Computed values

aluminum selenide (Al2Se3) (space group Pna21), +1.6% uniaxial strain along [100] | HSE06 | calculated band gap: 1.81 eV; vs experiment: unstrained Al2Se3 (wurtzite, P63mc): band gap 3.1 eV (298 K)
RbGdSeS (space group P2/m) | AM05+U | calculated band gap: 1.72 eV
BSiSbN4 (space group R3) | DD-RSH-CAM | calculated band gap: 5.01 eV
intermetallic Nb2Ru (space group I4/mmm) | AM05 | calculated band gap: 0.00 eV
scandium copper aluminum germanide (ScCuAl4Ge2) (space group R-3m) | vdW-DF2 | calculated band gap: 0.00 eV
intermetallic Mg2CdY3Cu3 (space group Amm2), -0.75% biaxial strain in the (001) plane | HISS | calculated band gap: 0.00 eV
calcium nitride (CaN6) (space group Fddd), -3.6% biaxial strain in the (100) plane | vdW-DF-cx | calculated band gap: 3.35 eV
LiAg2PCl6 (space group R3) | HSE06+D3 | calculated band gap: 4.45 eV
intermetallic NiTiPt (space group Imma), at 4.5 GPa | HSE06 | calculated band gap: 0.00 eV
Mn6Al2BC (space group R-3m) | r2SCAN | calculated band gap: 0.00 eV
intermetallic NbIrCo (space group P63/mmc) | HSE06 | calculated band gap: 0.00 eV
intermetallic Mg2Fe3Ga (space group R-3m) | PBEsol+SOC | calculated band gap: 0.00 eV
yttrium hafnium nitride (Y2Hf3N4) (space group P-3m1) | HSE06 | calculated band gap: 0.00 eV
intermetallic MnNi2Al4 (space group R-3m) | r2SCAN | calculated band gap: 0.00 eV
SbTe2 (space group C2/m), on the lattice of AsTe2 | WC | calculated band gap: 0.00 eV
intermetallic Sc4IrCu2Zn (space group R-3m) | r2SCAN+SOC | calculated band gap: 0.00 eV
Ti4Ta4TeSe3 (space group I4mm), on the lattice of Hf4Ta4TeSe3 | HSEsol | calculated band gap: 0.00 eV
orthorhombic tridymite (SiO2) (space group C2221), +2.4% biaxial strain in the (010) plane, other dimensions held | PBEsol | calculated band gap: 5.51 eV; vs experiment: unstrained SiO2 (quartz, P3121): band gap 9.0 eV (approximate)
Au3PTe2S2 (space group Pc), on the lattice of Ag3PTe2S2 | PBEsol | calculated band gap: 0.41 eV
intermetallic Pt3Ni5 (space group R-3m), at 2.5 GPa | PBEsol+DMFT | calculated band gap: 0.00 eV
Rb3SbO4 (space group Imm2) | SCAN0 | calculated band gap: 5.00 eV
C2N2Te2 (space group P212121), at 1 GPa | rev-vdW-DF2 | calculated band gap: 1.74 eV
Sb2O5 (space group C2/c) | LAK | calculated band gap: 1.52 eV; vs experiment: Sb2O5 (phase not stated): band gap 3.0 eV (anodic passive film on the metal)
intermetallic Pd3Ag2 (space group P4/mmm), +2% biaxial strain in the (001) plane | MVS | calculated band gap: 0.00 eV